Calculated properties

Calculations on the reaction N-Zr(C5H5)(NH2)(NMe2)* + NH3 → N-Zr(C5H5)(NH2)2* + HNMe2 (co-reactant's ligand exchange; following N-H* + ZrCp(NMe2)3 → N-Zr(C5H5)(NMe2)2* + HNMe2 and then N-Zr(C5H5)(NMe2)2* + NH3 → N-Zr(C5H5)(NH2)(NMe2)* + HNMe2; the grafted Zr is bonded to one NH of the surface) on β-Si₃N₄(0001) surface with 6.0 NH₂/nm² and 6.0 NH/nm² (lateral cell size 1.50 nm²) with transition-state theory on HSE06-D3(BJ)//r2SCAN+rVV10 with a ωB97M-V cluster correction (remark: r2SCAN+rVV10 missed its lab check on barriers) yield a log10 of the rate constant (s⁻¹) for reaction from the adsorbed state at 300 °C of 4.3 and a log10 of the rate constant (s⁻¹) for reaction from the adsorbed state at 400 °C of 5.5.